Relaxed structures from a DFT study of WCl5 adsorbed on Si-terminated tetragonal WSi2(112) precovered with 3.2 N(CH3)2 per nm²

They can include metastable forms and reference structures, such as a clean host or a free molecule. Learned potentials proposed many of the starting structures, and made any amorphous part.

A slab (C8Cl5H24N4Si60W25), relaxed in rev-vdW-DF2 with the first 48 atoms held:
126
Lattice="12.8777 0 0 -3.2607 9.6582 0 0 0 27.5" pbc="T T F"
Si 3.079 3.092 6
Si 9.518 3.092 6
Si -0.154 6.311 6
Si 6.285 6.311 6
Si 3.051 9.531 6
Si 9.49 9.531 6
Si 5.51 2.3 6.67
Si 11.949 2.3 6.67
Si 2.276 5.519 6.67
Si 8.715 5.519 6.67
Si -0.957 8.739 6.67
Si 5.482 8.739 6.67
W 1.479 1.485 7.322
W 7.918 1.485 7.322
W 4.685 4.705 7.322
W 11.124 4.705 7.322
W 1.451 7.924 7.322
W 7.89 7.924 7.322
Si 3.887 0.671 7.973
Si 10.326 0.671 7.973
Si 0.654 3.89 7.973
Si 7.093 3.89 7.973
Si 3.86 7.109 7.973
Si 10.299 7.109 7.973
Si 3.085 3.098 8.643
Si 9.524 3.098 8.643
Si -0.148 6.317 8.643
Si 6.29 6.317 8.643
Si 3.057 9.537 8.643
Si 9.496 9.537 8.643
W 5.493 2.283 9.294
W 11.932 2.283 9.294
W 2.26 5.503 9.294
W 8.699 5.503 9.294
W -0.973 8.722 9.294
W 5.465 8.722 9.294
Si 1.462 1.468 9.946
Si 7.901 1.468 9.946
Si 4.668 4.688 9.946
Si 11.107 4.688 9.946
Si 1.435 7.907 9.946
Si 7.874 7.907 9.946
Si 3.893 0.676 10.616
Si 10.332 0.676 10.616
Si 0.66 3.896 10.616
Si 7.099 3.896 10.616
Si 3.866 7.115 10.616
Si 10.304 7.115 10.616
W 9.495 9.532 11.237
W 3.082 3.096 11.265
W 9.527 3.108 11.307
W -0.155 6.317 11.25
W 6.285 6.306 11.257
W 3.052 9.532 11.269
Si 5.505 2.299 11.899
Si 11.945 2.3 11.854
Si 2.268 5.53 11.896
Si 8.702 5.516 11.896
Si -0.947 8.738 11.879
Si 5.465 8.733 11.891
Si 11.138 4.719 12.672
Si 7.853 7.888 12.743
Si 7.897 1.445 12.781
Si 1.463 1.452 12.763
Si 4.664 4.671 12.793
Si 1.415 7.883 12.823
W 10.354 0.673 13.127
W 0.665 3.904 13.139
W 10.315 7.177 13.13
W 3.891 0.685 13.157
W 7.122 3.899 13.191
W 3.88 7.127 13.169
Si 9.437 9.477 13.823
Si 3.048 3.056 13.865
Si -0.236 6.244 13.909
Si 6.255 6.229 13.865
Si 3.022 9.479 13.872
Si 9.524 2.948 13.966
Si 12.101 2.209 14.377
Si 8.901 5.513 14.403
Si 2.335 5.522 14.543
Si 5.693 8.672 14.541
Si -0.958 8.842 14.531
Si 5.61 2.236 14.557
N 5.845 8.384 16.241
N -1.361 9.099 16.202
H 3.057 1.2 16.334
N 5.405 2.176 16.285
W 9.599 4.01 16.342
Cl -1.382 5.398 16.315
N 2.143 5.545 16.274
H 4.321 6.937 16.346
H 2.095 7.65 16.306
H 9.971 7.659 16.283
H 5.372 4.281 16.419
H 7.561 9.574 16.409
H 5.152 0.096 16.504
Cl 11.678 2.332 16.545
H 2.071 3.457 16.541
Cl 8.449 2.042 16.74
C 2.312 0.639 16.913
Cl 8 5.638 16.946
C 1.817 6.797 16.942
C -2.403 8.389 16.93
C 4.966 7.527 17.011
C 6.907 8.967 17.042
C 5.472 0.968 17.091
H 1.435 1.292 17.087
C 5.41 3.399 17.076
C 1.882 4.38 17.105
H 0.734 6.867 17.158
H 9.723 9.111 17.296
H 6.49 0.78 17.475
H 0.838 4.361 17.464
H 7.505 8.164 17.508
H 5.558 6.83 17.631
H 4.525 3.418 17.737
H 6.311 3.475 17.709
H 4.331 8.125 17.69
H -1.993 7.851 17.803
H 6.507 9.611 17.844
H 2.734 0.385 17.901
H 2.358 6.882 17.901
H 4.804 1.061 17.962
H 2.548 4.389 17.989
Cl 9.999 3.999 18.708

A slab (C8Cl5H24N4Si60W25, net moment 0.8 μB), relaxed in rev-vdW-DF2 with the first 48 atoms held:
126
Lattice="12.8777 0 0 -3.2607 9.6582 0 0 0 27.5" pbc="T T F"
Si 3.079 3.092 6
Si 9.518 3.092 6
Si -0.154 6.311 6
Si 6.285 6.311 6
Si 3.051 9.531 6
Si 9.49 9.531 6
Si 5.51 2.3 6.67
Si 11.949 2.3 6.67
Si 2.276 5.519 6.67
Si 8.715 5.519 6.67
Si -0.957 8.739 6.67
Si 5.482 8.739 6.67
W 1.479 1.485 7.322
W 7.918 1.485 7.322
W 4.685 4.705 7.322
W 11.124 4.705 7.322
W 1.451 7.924 7.322
W 7.89 7.924 7.322
Si 3.887 0.671 7.973
Si 10.326 0.671 7.973
Si 0.654 3.89 7.973
Si 7.093 3.89 7.973
Si 3.86 7.109 7.973
Si 10.299 7.109 7.973
Si 3.085 3.098 8.643
Si 9.524 3.098 8.643
Si -0.148 6.317 8.643
Si 6.29 6.317 8.643
Si 3.057 9.537 8.643
Si 9.496 9.537 8.643
W 5.493 2.283 9.294
W 11.932 2.283 9.294
W 2.26 5.503 9.294
W 8.699 5.503 9.294
W -0.973 8.722 9.294
W 5.465 8.722 9.294
Si 1.462 1.468 9.946
Si 7.901 1.468 9.946
Si 4.668 4.688 9.946
Si 11.107 4.688 9.946
Si 1.435 7.907 9.946
Si 7.874 7.907 9.946
Si 3.893 0.676 10.616
Si 10.332 0.676 10.616
Si 0.66 3.896 10.616
Si 7.099 3.896 10.616
Si 3.866 7.115 10.616
Si 10.304 7.115 10.616
W 6.285 6.299 11.242
W 3.084 3.118 11.303
W 9.511 3.091 11.26
W -0.154 6.316 11.271
W 3.058 9.532 11.288
W 9.495 9.531 11.263
Si 5.493 2.306 11.869
Si 11.944 2.312 11.895
Si 2.271 5.513 11.905
Si 8.72 5.506 11.894
Si -0.981 8.735 11.907
Si 5.492 8.73 11.892
Si 1.435 1.45 12.728
Si 7.94 1.465 12.689
Si 4.683 4.715 12.67
Si 1.405 7.902 12.708
Si 11.084 4.652 12.84
Si 7.883 7.886 12.763
W 3.895 0.726 13.144
W 10.373 0.678 13.126
W 0.675 3.916 13.16
W 7.105 3.897 13.174
W 3.898 7.132 13.161
W 10.302 7.11 13.175
Si 6.26 6.268 13.82
Si 9.474 2.984 13.9
Si -0.192 6.273 13.864
Si 2.935 9.461 13.896
Si 9.485 9.466 13.88
Si 2.918 2.994 14.006
Si 5.633 2.189 14.377
Si 5.665 8.7 14.418
Si 12.119 2.212 14.535
Si 8.745 5.551 14.552
Si 2.382 5.662 14.554
Si -0.679 8.654 14.585
N 3.078 4.267 15.661
H 5.09 4.946 15.679
H 1.21 3.376 16.192
W 3.9 9.071 16.168
H 2.585 1.112 16.3
N 11.987 2.209 16.272
H 7.296 3.832 16.323
H -1.078 4.309 16.293
N 8.531 5.539 16.266
N -0.753 8.675 16.319
C 4.333 4.576 16.378
Cl 2.269 7.109 16.435
Cl 5.529 1.305 16.534
Cl 8.591 1.275 16.518
H 9.654 7.289 16.518
H 12.127 0.122 16.57
C 2.101 3.787 16.68
H -0.863 6.604 16.727
Cl 5.846 7.671 16.697
H 4.704 3.672 16.881
C 2.501 0.289 17.021
C 11.633 3.445 16.956
C 7.72 4.583 17.001
C 11.872 1.037 17.127
H 4.143 5.348 17.139
C 9.1 6.559 17.123
H 2.576 3.007 17.291
H 10.567 3.442 17.254
H 1.821 4.623 17.339
C -0.764 7.565 17.253
H 10.852 0.918 17.528
H 6.901 5.102 17.533
H 1.562 0.408 17.589
H 3.343 0.353 17.732
H 8.306 7.092 17.677
H 8.329 4.051 17.755
H 0.17 7.55 17.84
H -0.636 3.579 17.87
H 9.781 6.105 17.865
H -0.311 1.128 17.982
H -1.599 7.67 17.965
Cl 3.614 8.976 18.552

A slab (C8Cl5H24N4Si60W25, net moment 1.6 μB), relaxed in rev-vdW-DF2 with the first 48 atoms held:
126
Lattice="12.8777 0 0 -3.2607 9.6582 0 0 0 27.5" pbc="T T F"
Si 3.079 3.092 6
Si 9.518 3.092 6
Si -0.154 6.311 6
Si 6.285 6.311 6
Si 3.051 9.531 6
Si 9.49 9.531 6
Si 5.51 2.3 6.67
Si 11.949 2.3 6.67
Si 2.276 5.519 6.67
Si 8.715 5.519 6.67
Si -0.957 8.739 6.67
Si 5.482 8.739 6.67
W 1.479 1.485 7.322
W 7.918 1.485 7.322
W 4.685 4.705 7.322
W 11.124 4.705 7.322
W 1.451 7.924 7.322
W 7.89 7.924 7.322
Si 3.887 0.671 7.973
Si 10.326 0.671 7.973
Si 0.654 3.89 7.973
Si 7.093 3.89 7.973
Si 3.86 7.109 7.973
Si 10.299 7.109 7.973
Si 3.085 3.098 8.643
Si 9.524 3.098 8.643
Si -0.148 6.317 8.643
Si 6.29 6.317 8.643
Si 3.057 9.537 8.643
Si 9.496 9.537 8.643
W 5.493 2.283 9.294
W 11.932 2.283 9.294
W 2.26 5.503 9.294
W 8.699 5.503 9.294
W -0.973 8.722 9.294
W 5.465 8.722 9.294
Si 1.462 1.468 9.946
Si 7.901 1.468 9.946
Si 4.668 4.688 9.946
Si 11.107 4.688 9.946
Si 1.435 7.907 9.946
Si 7.874 7.907 9.946
Si 3.893 0.676 10.616
Si 10.332 0.676 10.616
Si 0.66 3.896 10.616
Si 7.099 3.896 10.616
Si 3.866 7.115 10.616
Si 10.304 7.115 10.616
W 6.288 6.312 11.245
W 3.052 9.533 11.24
W 3.085 3.096 11.258
W 9.513 3.092 11.274
W -0.147 6.318 11.285
W 9.492 9.539 11.259
Si 5.524 2.296 11.9
Si 11.951 2.284 11.913
Si 2.27 5.51 11.902
Si 8.717 5.51 11.891
Si -0.969 8.749 11.896
Si 5.466 8.756 11.884
Si 1.482 7.959 12.614
Si 11.092 4.688 12.671
Si 1.443 1.457 12.834
Si 4.65 4.676 12.777
Si 7.853 7.893 12.761
Si 7.872 1.439 12.874
W 3.914 0.695 13.129
W 3.884 7.136 13.132
W 10.327 7.135 13.141
W 10.328 0.671 13.154
W 0.664 3.925 13.153
W 7.121 3.912 13.174
Si 6.214 6.244 13.824
Si 3.011 3.058 13.851
Si 9.474 3.072 13.88
Si 2.981 9.468 13.926
Si 9.411 9.47 13.869
Si -0.427 6.055 14.187
Si 2.078 5.827 14.47
Si 8.682 5.755 14.524
Si -0.659 8.559 14.457
Si 5.579 8.688 14.514
Si 5.49 2.397 14.558
Si 11.84 2.53 14.562
H 1.135 2.101 16.17
N 8.476 5.932 16.232
N 5.686 8.49 16.229
N 5.416 2.341 16.299
N 11.93 2.403 16.299
H 9.53 7.746 16.331
H 9.97 0.634 16.365
H 7.093 4.38 16.405
Cl -1.048 5.511 16.43
H 4.843 6.561 16.368
W 0.701 7.178 16.371
Cl 2.353 8.818 16.442
H 7.51 2.182 16.5
H 3.311 2.314 16.452
Cl 2.345 5.345 16.679
Cl -1.014 8.939 16.67
H 9.914 2.781 16.779
C 0.355 2.248 16.931
C 7.78 4.956 17.038
C 9.042 7.026 16.999
C 5.187 7.379 17.017
C 6.262 9.546 17.03
C 6.6 2.121 17.114
C 4.2 2.261 17.094
C 10.888 2.66 17.273
H 0.617 3.14 17.529
H 8.484 4.265 17.536
H 6.564 1.125 17.587
H 0.353 1.368 17.601
H 8.241 7.544 17.552
H 8.762 0.375 17.67
H 4.16 1.315 17.663
H 9.788 6.673 17.733
H 5.989 7.003 17.672
H 4.342 7.681 17.659
H 7.056 9.159 17.695
H 4.157 3.102 17.812
H 11.102 3.583 17.842
H 7.191 5.448 17.83
H 6.662 2.864 17.929
H 10.822 1.838 18.006
Cl 0.625 7.107 18.741

A slab (C8Cl5H24N4Si60W25, net moment 0.7 μB), relaxed in rev-vdW-DF2 with the first 48 atoms held:
126
Lattice="12.8777 0 0 -3.2607 9.6582 0 0 0 27.5" pbc="T T F"
Si 3.079 3.092 6
Si 9.518 3.092 6
Si -0.154 6.311 6
Si 6.285 6.311 6
Si 3.051 9.531 6
Si 9.49 9.531 6
Si 5.51 2.3 6.67
Si 11.949 2.3 6.67
Si 2.276 5.519 6.67
Si 8.715 5.519 6.67
Si -0.957 8.739 6.67
Si 5.482 8.739 6.67
W 1.479 1.485 7.322
W 7.918 1.485 7.322
W 4.685 4.705 7.322
W 11.124 4.705 7.322
W 1.451 7.924 7.322
W 7.89 7.924 7.322
Si 3.887 0.671 7.973
Si 10.326 0.671 7.973
Si 0.654 3.89 7.973
Si 7.093 3.89 7.973
Si 3.86 7.109 7.973
Si 10.299 7.109 7.973
Si 3.085 3.098 8.643
Si 9.524 3.098 8.643
Si -0.148 6.317 8.643
Si 6.29 6.317 8.643
Si 3.057 9.537 8.643
Si 9.496 9.537 8.643
W 5.493 2.283 9.294
W 11.932 2.283 9.294
W 2.26 5.503 9.294
W 8.699 5.503 9.294
W -0.973 8.722 9.294
W 5.465 8.722 9.294
Si 1.462 1.468 9.946
Si 7.901 1.468 9.946
Si 4.668 4.688 9.946
Si 11.107 4.688 9.946
Si 1.435 7.907 9.946
Si 7.874 7.907 9.946
Si 3.893 0.676 10.616
Si 10.332 0.676 10.616
Si 0.66 3.896 10.616
Si 7.099 3.896 10.616
Si 3.866 7.115 10.616
Si 10.304 7.115 10.616
W -0.147 6.316 11.249
W 3.077 3.086 11.261
W 9.506 3.094 11.256
W 6.289 6.307 11.273
W 3.062 9.547 11.319
W 9.492 9.544 11.292
Si 5.505 2.29 11.913
Si 11.935 2.314 11.89
Si 2.285 5.508 11.886
Si 8.704 5.505 11.901
Si -0.956 8.738 11.866
Si 5.47 8.737 11.908
Si 1.476 1.488 12.703
Si 7.928 1.502 12.689
Si 1.428 7.881 12.676
Si 7.861 7.881 12.725
Si 4.632 4.671 12.802
Si 11.074 4.694 12.768
W 0.653 3.94 13.124
W 3.876 7.117 13.143
W 10.33 7.127 13.119
W 3.922 0.678 13.198
W 10.352 0.709 13.157
W 7.092 3.903 13.183
Si -0.196 6.301 13.836
Si 2.938 3.074 13.892
Si 9.459 3.075 13.882
Si 6.252 6.272 13.874
Si 9.443 9.414 13.906
Si 2.935 9.339 14.013
Si 11.946 2.426 14.393
Si -0.962 8.769 14.414
Si 5.343 2.514 14.541
Si 2.15 5.739 14.519
Si 5.673 8.801 14.528
Si 8.724 5.701 14.59
N 4.233 9.426 15.609
H 7.95 1.841 15.78
H 3.652 7.432 16.046
H 10.993 5.513 16.1
W 12.227 0.686 16.171
H 3.714 0.981 16.349
N 5.185 2.488 16.273
H 4.095 5.193 16.349
N 2.056 5.672 16.253
N 8.899 5.683 16.317
C 7.778 0.966 16.417
Cl 7.078 8.614 16.396
H 6.74 3.85 16.483
H 0.05 6.265 16.484
Cl -1.787 8.846 16.523
Cl 1.057 2.287 16.624
C 3.756 8.387 16.565
Cl 10.641 2.381 16.808
C 10.24 5.636 16.89
H 8.668 0.785 17.032
C 4.324 1.593 17.025
C 3.211 5.223 17.003
H 6.898 5.902 16.967
H 2.777 8.679 16.975
H 6.93 1.138 17.079
C 5.987 3.356 17.106
C 0.872 5.838 17.074
H 3.046 4.209 17.411
C 7.909 5.788 17.375
H 4.484 8.298 17.387
H 0.533 4.88 17.509
H 10.456 6.557 17.456
H 5.377 4.123 17.613
H 10.329 4.78 17.578
H 4.925 0.917 17.668
H 3.644 2.151 17.69
H 6.509 2.796 17.904
H 3.424 5.898 17.855
H 1.081 6.543 17.902
H 7.946 4.899 18.031
H 8.124 6.674 17.999
Cl 12.234 0.233 18.535

A slab (C8Cl5H24N4Si60W25, net moment 1.7 μB), relaxed in rev-vdW-DF2 with the first 48 atoms held:
126
Lattice="12.8777 0 0 -3.2607 9.6582 0 0 0 27.5" pbc="T T F"
Si 3.079 3.092 6
Si 9.518 3.092 6
Si -0.154 6.311 6
Si 6.285 6.311 6
Si 3.051 9.531 6
Si 9.49 9.531 6
Si 5.51 2.3 6.67
Si 11.949 2.3 6.67
Si 2.276 5.519 6.67
Si 8.715 5.519 6.67
Si -0.957 8.739 6.67
Si 5.482 8.739 6.67
W 1.479 1.485 7.322
W 7.918 1.485 7.322
W 4.685 4.705 7.322
W 11.124 4.705 7.322
W 1.451 7.924 7.322
W 7.89 7.924 7.322
Si 3.887 0.671 7.973
Si 10.326 0.671 7.973
Si 0.654 3.89 7.973
Si 7.093 3.89 7.973
Si 3.86 7.109 7.973
Si 10.299 7.109 7.973
Si 3.085 3.098 8.643
Si 9.524 3.098 8.643
Si -0.148 6.317 8.643
Si 6.29 6.317 8.643
Si 3.057 9.537 8.643
Si 9.496 9.537 8.643
W 5.493 2.283 9.294
W 11.932 2.283 9.294
W 2.26 5.503 9.294
W 8.699 5.503 9.294
W -0.973 8.722 9.294
W 5.465 8.722 9.294
Si 1.462 1.468 9.946
Si 7.901 1.468 9.946
Si 4.668 4.688 9.946
Si 11.107 4.688 9.946
Si 1.435 7.907 9.946
Si 7.874 7.907 9.946
Si 3.893 0.676 10.616
Si 10.332 0.676 10.616
Si 0.66 3.896 10.616
Si 7.099 3.896 10.616
Si 3.866 7.115 10.616
Si 10.304 7.115 10.616
W 3.082 3.094 11.258
W 9.517 3.101 11.264
W -0.151 6.314 11.256
W 6.284 6.312 11.263
W 3.053 9.53 11.26
W 9.497 9.532 11.26
Si 5.511 2.302 11.865
Si 11.943 2.302 11.886
Si 2.273 5.525 11.857
Si 8.709 5.527 11.895
Si -0.961 8.735 11.885
Si 5.482 8.746 11.882
Si 7.906 1.449 12.784
Si 1.462 1.455 12.769
Si 4.669 4.677 12.759
Si 11.113 4.674 12.776
Si 1.423 7.899 12.776
Si 7.873 7.885 12.806
W 10.347 0.688 13.144
W 3.909 0.693 13.161
W 0.681 3.907 13.15
W 7.113 3.917 13.164
W 3.887 7.138 13.16
W 10.331 7.13 13.169
Si 3.057 3.039 13.883
Si 9.525 3.037 13.866
Si -0.174 6.248 13.863
Si 6.27 6.265 13.879
Si 3.032 9.464 13.876
Si 9.473 9.472 13.862
Si 5.631 2.265 14.327
Si 2.408 5.47 14.338
Si -0.666 2.175 14.524
Si 8.948 5.422 14.541
Si -0.793 8.704 14.533
Si 5.663 8.717 14.508
N 5.449 8.824 16.222
N -0.717 2.181 16.257
H -0.955 4.278 16.305
N 8.712 5.416 16.266
H 8.661 7.524 16.333
N -0.666 8.618 16.253
H 3.867 0.642 16.369
H 9.62 1.061 16.356
H 4.515 6.948 16.445
H 12.223 0.091 16.531
H 8.546 3.323 16.493
H -1.862 6.892 16.472
C 8.928 0.422 16.923
C 8.317 6.659 16.919
C 4.562 7.928 16.942
C -0.914 3.422 16.995
Cl 4.363 3.727 17.042
C 8.239 4.249 16.998
Cl 1.845 5.744 16.953
H 7.215 6.726 17.011
H 3.529 8.335 16.997
C 0.173 9.529 17.02
H 7.974 0.971 17.062
C 12.353 1.019 17.108
H 7.135 4.241 17.092
C -1.319 7.622 17.088
H 0.994 8.977 17.518
H 0.487 1.009 17.553
H 11.015 3.389 17.562
H -0.099 3.595 17.716
H -0.574 7.084 17.702
H 2.846 0.378 17.805
H -2.036 8.102 17.78
H 9.353 0.232 17.925
H 11.619 1.014 17.934
H 8.749 6.72 17.933
H 8.669 4.247 18.016
H 4.926 7.782 17.972
W 2.921 4.695 18.692
Cl 2.233 2.661 19.37
Cl 4.723 5.524 19.765
Cl 1.446 5.784 20.149

A slab (C8H24N4Si60W24), relaxed in rev-vdW-DF2 with the first 48 atoms held:
120
Lattice="12.8777 0 0 -3.2607 9.6582 0 0 0 27.5" pbc="T T F"
Si 3.079 3.092 6
Si 9.518 3.092 6
Si -0.154 6.311 6
Si 6.285 6.311 6
Si 3.051 9.531 6
Si 9.49 9.531 6
Si 5.51 2.3 6.67
Si 11.949 2.3 6.67
Si 2.276 5.519 6.67
Si 8.715 5.519 6.67
Si -0.957 8.739 6.67
Si 5.482 8.739 6.67
W 1.479 1.485 7.322
W 7.918 1.485 7.322
W 4.685 4.705 7.322
W 11.124 4.705 7.322
W 1.451 7.924 7.322
W 7.89 7.924 7.322
Si 3.887 0.671 7.973
Si 10.326 0.671 7.973
Si 0.654 3.89 7.973
Si 7.093 3.89 7.973
Si 3.86 7.109 7.973
Si 10.299 7.109 7.973
Si 3.085 3.098 8.643
Si 9.524 3.098 8.643
Si -0.148 6.317 8.643
Si 6.29 6.317 8.643
Si 3.057 9.537 8.643
Si 9.496 9.537 8.643
W 5.493 2.283 9.294
W 11.932 2.283 9.294
W 2.26 5.503 9.294
W 8.699 5.503 9.294
W -0.973 8.722 9.294
W 5.465 8.722 9.294
Si 1.462 1.468 9.946
Si 7.901 1.468 9.946
Si 4.668 4.688 9.946
Si 11.107 4.688 9.946
Si 1.435 7.907 9.946
Si 7.874 7.907 9.946
Si 3.893 0.676 10.616
Si 10.332 0.676 10.616
Si 0.66 3.896 10.616
Si 7.099 3.896 10.616
Si 3.866 7.115 10.616
Si 10.304 7.115 10.616
W 3.077 3.097 11.265
W 9.521 3.095 11.258
W -0.153 6.314 11.269
W 6.289 6.311 11.251
W 3.057 9.534 11.257
W 9.494 9.531 11.258
Si 5.509 2.299 11.879
Si 11.949 2.308 11.875
Si 2.272 5.522 11.887
Si 8.719 5.517 11.876
Si -0.964 8.746 11.89
Si 5.479 8.741 11.876
Si 1.467 1.448 12.786
Si 7.9 1.454 12.797
Si 4.671 4.668 12.779
Si 11.105 4.679 12.77
Si 1.443 7.89 12.782
Si 7.861 7.9 12.761
W 3.916 0.691 13.159
W 10.349 0.691 13.156
W 0.681 3.921 13.174
W 7.118 3.911 13.165
W 3.892 7.125 13.154
W 10.32 7.136 13.162
Si 6.264 6.269 13.843
Si 3.084 3.038 13.868
Si 9.509 3.051 13.867
Si -0.153 6.27 13.873
Si 3.043 9.459 13.859
Si 9.476 9.464 13.875
Si 12.11 2.228 14.348
Si 8.771 5.542 14.354
Si 5.71 2.212 14.517
Si 2.534 5.433 14.525
Si -0.706 8.645 14.521
Si 5.659 8.675 14.51
N 5.77 8.626 16.247
H 2.63 1.124 16.319
N 5.781 2.178 16.252
N 2.363 5.47 16.259
N -0.965 8.704 16.25
H 9.655 0.976 16.361
H 6.553 4.132 16.358
H 2.826 7.523 16.357
H 4.983 0.236 16.469
H 1.801 3.45 16.48
H 5.14 6.623 16.479
H -1.444 6.663 16.501
C 2.093 0.343 16.878
H 1.016 0.617 16.904
C 2.295 6.756 16.941
C 9.588 0.082 16.996
C 6.306 3.292 17.023
C 1.722 4.407 17.014
C 5.648 7.418 17.045
C -1.645 7.637 16.968
H 10.131 7.783 16.978
C 5.475 1.016 17.068
H 1.247 7.093 17.07
H 0.643 4.61 17.179
H 6.644 7.043 17.357
H 7.345 9.51 17.374
H 6.398 0.587 17.509
H 7.226 3.003 17.57
H 5.562 3.639 17.766
H 2.465 0.332 17.918
H 8.95 0.318 17.869
H 4.799 1.288 17.9
H 2.76 6.688 17.941
H 2.205 4.298 18.003
H -1.293 7.604 18.015
H 5.061 7.614 17.961
